Computed values

Crystal  Symmetry  Theory  Computed band gap [eV]
Ge<sub>3</sub>S<sub>2</sub>Se  P4/mmm  DFT-HSE06  0.00
TaV2SiC4  P3m1  DFT-r2SCAN  0.00